Formula, System, Functional, Remark, Result
"SiO2(101) (α-cristobalite, 4.9 single silanols/nm²)", "band of the bend of OH bonded to Si (mixed with the symmetric Si-O stretch of OH bonded to Si; the 6th highest in wavenumber of 6 such; one mode per cell) at the reacting site before the step Si-O-H* + HfCl4 → Si-O-HfCl3* + HCl (earlier: SiCl4 binds at O-H and loses Cl as HCl, then H2O replaces the grafted group's Cl with OH, releasing HCl (three times)), in-plane cell area of 1.6 nm²", DFT (PBEsol), not checked against measurements, IR intensity per cell from the dynamic dipole normal to the surface 38 km/mol
hydrolytic cleavage of the silicon–oxygen bond of the SiO2 model compound Si(OSiH3)(OH)2-OSiH3 by H3O⁺ in aqueous acid, "4 additional explicit water molecules, 1 M etchant, associative mechanism", PBE0-D3(BJ)/SMD//B3LYP-D4, "this method missed its lab check; probably too high, as the hydronium must stay beside the bond", "free energy of the pre-reaction complex with respect to the isolated reactants at 25 °C 17.8 kJ/mol; relative free energy ΔG of the adduct IM1 at 25 °C (separated reactants taken as zero) 72.1 kJ/mol; Gibbs free energy of the second intermediate (adduct) relative to the separated reactants at 25 °C 83.2 kJ/mol; Gibbs energy of the third reaction intermediate (adduct) minus the summed Gibbs energies of the individual reactants at 25 °C 83.9 kJ/mol; relative Gibbs energy of the post-reaction complex (25 °C, separated reactants as zero) 39.0 kJ/mol"
Rh(CH2CHCH2)(CO)2* dissociation to Rh(CH2CHCH)(CO)2* and H* on the Al/Rh-terminated RhAl(110) surface at a preadsorbed CH3CH(CH2)CH3 coverage of 2.0 nm⁻², in-plane cell area 1.01 nm², harmonic transition-state theory on r²SCAN+rVV10//rev-vdW-DF2, "the same calculation in rev-vdW-DF2 missed its lab check on clean surfaces' barriers; the layer rearranges into a higher form than its reference, and a lower one may exist; the barrier may be too high, as the path starts above the reactants' lowest state; may be too fast, as any rise to the separated fragments isn't counted", lg(k_fwd/s⁻¹) at 200 °C 4.8; lg(k_fwd/s⁻¹) at 300 °C 6.4; lg(k_fwd/s⁻¹) at 400 °C 7.5
N_O with added F near the a-HfO2/a-In2O3 interface, "within non-crystalline In2O3, 5.5 Å from interface no. 1", HISS, one site in one model; one charge is only metastable; the glass itself may hold the carrier; includes a wider rearrangement of the stack; an unsure charge correction; its depth differs with its charge; the same calculation in HSE06 missed its lab check, thermodynamic charge-state transition energy (+6/+5) measured from the valence band top of amorphous In2O3 3.21 eV
cubic diamond (C), "Ag_C defect, spin-polarized, total moment 1 μB at charge state +2 and 2 μB at charge state +1", DD-r²SCAN, the spin is unsure; such values missed their lab check, "photon energy of vertical emission on electron capture at charge +2, if radiative 4.93 eV; vertical optical transition energy for electron ionization at q = +1 5.30 eV; vertical transition energy for radiative hole capture, initial charge state +1 0.29 eV; Franck-Condon photoionization energy for hole release from charge +2 0.65 eV"
"one Mn adatom at the A step of Cu(111), the step with a square microfacet", -, transition-state theory on r²SCAN+rVV10, "this method missed its lab check on barriers; the prefactor is assumed, and may be tenfold off", frequency per pathway of exchange descent at the step edge at 25 °C 70000 s⁻¹; frequency per pathway of exchange descent at the step edge at 100 °C 2.1e+06 s⁻¹; frequency per pathway of exchange descent at the step edge at 250 °C 1e+08 s⁻¹; frequency per pathway of exchange descent at the step edge at 400 °C 8.7e+08 s⁻¹
Si(110):H (1 H per top Si) after H → F exchange at 7.2 sites/nm², "recoil ejection of SiF from the surface, COM kick to SiF along the outward normal, 3 Si-Si bonds to slab, group's Si at depth 1.33 Å from topmost atom, A_cell = 1.25 nm², T = 0 K", r²SCAN+rVV10 on r²SCAN geometries, the same calculation in r2SCAN missed its lab check on differences between elements' cohesive energies, "E_removal (neutral SiF to infinite separation, unrelaxed) 6.67 eV"
tetragonal BaTiO3, Pt_i defect, DD-RSH-CAM + a hydrogenic model with r²SCAN's band mass, "the perfect host is probably unstable at 0 K; a lower state may be missing; spin-orbit coupling matters here, and is left out; less sure for a partly filled d or f shell; this method missed its lab check", (2+/1+) level relative to the valence band maximum 4.31 eV; (2+/1+) level's depth below the conduction band minimum 0.00 eV; (1+/0) level relative to the valence band maximum 4.31 eV; (1+/0) level's depth below the conduction band minimum 0.00 eV
CHOH adsorbed on Mo(110) precovered with 1.7 C6H6 per nm², 1.75 nm² cell, rev-vdW-DF2, -, Bader charge on the adsorbate (net) -0.85 e; ΔWF on adsorption -0.03 eV; highest unscaled harmonic adsorbate frequency ω_max 3437 1/cm
zircon-type HfSiO4, "P_Si–V_Si, charge 0, spin 1/2, about C1 symmetry, nucleus: O with 1 O at 1.31 Å and 2 Hf at 2.18 to 2.29 Å, 1.31 Å from the atom with the most spin", HSE06 hybrid DFT, -, isotropic hyperfine interaction with the oxygen-17 nucleus -26.5 MHz; anisotropic part b of the ¹⁷O hyperfine interaction (A∥ = a_iso + 2b) -48.0 MHz; quadrupolar coupling constant χ of oxygen-17 -13.9 MHz; asymmetry of the EFG tensor 0.36; integrated spin magnetization in the atom's Voronoi volume 0.262 electrons; local s-channel spin population (PAW-sphere projection) 0.005 electrons
adsorbate-free Rh(111), "C atom (in CH3; bonded to 3 H, and to 3 Rh of the surface) of the adsorbed product of the step NMe2* → NMe* + CH3* (earlier: NMe2 is adsorbed alone), areal coverage of 1.01 per square nanometer", PBEsol ΔSCF on r²SCAN+rVV10 geometries, not checked against measurements; the product may have lower forms, "core-level C 1s binding-energy shift (relative to C bonded to 3 H and N in gaseous HNMe2, after adding the adsorbate-free surface's work function) -1.96 eV"
β-Si3N4(0001) with 6.0 NH2 and 6.0 NH per nm², "band of the bend of NH bonded to two Si (2 modes per cell) at the reacting site before the step N-H* + SiHCl3 → N-SiHCl2* + HCl, 1.5 nm² cell", r²SCAN+rVV10, such values missed their lab check in r2SCAN+rVV10, intensity-weighted average harmonic wavenumber 1210 1/cm; harmonic band position after H → D exchange 1015 1/cm